clean Cu(100), surface Cu atom (bonded to 8 Cu, and to C and In of the adsorbate; 0.2 Å above the adsorbate-free surface's top heavy atom; one of 2 alike) beside reacted InMe3 (split into CH3In (on Cu) and 2 × CH3 (on Cu)), adsorption density 0.99 nm⁻²
functional: r2SCAN ΔSCF on r2SCAN+rVV10 geometries
remark: its lab check passed, but had no case like this; other products may be lower
BE(Cu 2p3/2) relative to the Fermi edge with single-line experimental calibration: 932.77 eV
E_B(Cu 2p3/2) − E_B(substrate Cu 2p3/2): -0.03 eV
Cu 2p3/2 CLS in the initial-state approximation, relative to the substrate peak: -0.01 eV
relaxation contribution to the Cu 2p3/2 chemical shift with respect to the substrate peak: -0.02 eV

bare Cu₂O(111) surface, surface Cu atom (bonded to H and O, and to C of the adsorbate; 0.6 Å below the adsorbate-free surface's top heavy atom) beside reacted AlEt3 (split into C4H10Al (on Cu and O) and C2H5O (with O from the slab, with no bond to the surface)), adsorption density 0.81 nm⁻²
functional: r2SCAN ΔSCF on r2SCAN+rVV10 geometries
remark: its lab check passed, but had no case like this; another termination may be more stable; the surface is metastable, as it has a lower form; its calibration, in a metal, may not carry over; other products may be lower; less sure for a transition metal in a compound
Cu 2p3/2 core-level binding energy (CLBE, from the surface's pre-adsorption vacuum level, aligned to one measured peak): 938.01 eV